Computed values

| Compound | Symmetry | Case | Functional | Remark | Result |
|---|---|---|---|---|---|
| BaSr$_2$CaO$_4$ | P4/mmm | - | rigid-ion Morse (force field) | doubtful: the cell and its end members may not have kept one structure | energy relative to the composition-weighted average of Sr$_3$CaO$_4$ and Ba$_3$CaO$_4$ in their Pm$\bar{3}$m forms 26.97 meV per atom |
| Zr$_3$ZnO | Cmcm | - | DFT (r2SCAN) | - | atomic volume 16.9 Å^3/atom |
| YPdTl | P31m | neutral missing Pd atom ($\mathrm{v_{Pd}}$) (next to 3 Tl and 6 Y), 27-atom cell | r²SCAN+SOC | - | electronic density of states near the Fermi level (within about 0.4 eV) 0.588 states/eV per atom |
| Co3PdNi2 | P-6m2 | (11-20) surface, 3.8 Å film | vdW-DF2 | doubtful: it includes the strain energy of another functional's geometry | surface formation energy 1.49 J m⁻² |
| Cu$_2$ZnSiSe$_4$ | I$\bar{4}$2m | Ga incorporated on the Zn sublattice ($\mathrm{Ga_{Zn}}$), 1 in 4 | DFT (PBEsol) | - | substitution energy 0.88 eV |
| NiGe(10$\bar{1}$0) surface | P6/mmm | 10.0 Å film | DFT-LDA | - | electronic density of states near the Fermi level (within about 0.2 eV) 0.684 states/eV per atom |
| Sc$_2$Zr$_3$Zn$_2$ | R3m | neutral Zr on the Sc site ($\mathrm{Zr_{Sc}}$) (6-fold site), 28-atom cell, from the pure elements | DFT (PBEsol) | - | defect formation enthalpy ΔH$_f$ 0.40 eV |
| Ti5Te4 | I4/m | neutral Ti vacancy (12-fold site), 27-atom cell | revTPSS | - | electronic density of states near the Fermi level (within about 0.4 eV) 0.883 states/eV per atom |